{"compound": "natively oxidized Cu (modeled by Cu2O(100), 5.6 μ-OH/nm²) vs SiOCH (modeled by methylated a-SiO2, 2.8 Si-CH3/nm², 1.4 OH/nm²)", "system": "initial uptake of bis(ethylcyclopentadienyl)ruthenium after the inhibitor butylphosphonic acid (100 Pa; a layer with a one-molecule gap in each cell wherever it stays, which leaves SiOCH with none), precursor supplied at 10 Pa", "method": "transition-state theory on HSE06-D3(BJ)//r2SCAN+rVV10 (no better than guessing on published processes)", "remark": "r2SCAN+rVV10 missed its lab check on sticking probabilities; first steps on ideal surfaces, not a film's selectivity; one patch of a glass that a learned potential made; the limits are for a further step that takes 1 s or no time; the slab may have a lower form; this approach missed its lab check on selectivity; uptake on SiOCH may be too high; uptake on oxidised Cu is rough", "lower limit of log10 of the uptake rate on oxidised Cu over that on SiOCH (150 °C)": -20.3, "upper limit of log10 of the uptake rate on oxidised Cu over that on SiOCH (150 °C)": -17.0}